With PBEsol, we obtain for calcite-type indium(III) borate ([1$\bar{1}$00] axis strained uniaxially by +2%) an electron effective mass of 0.43 m_e.
With SevenNet-0 (machine-learned potential), we obtain for tetragonal Ta$_{2}$Co$_{2}$AlAs in I$\bar{4}$2d a formation energy per atom of -0.4 eV atom⁻¹.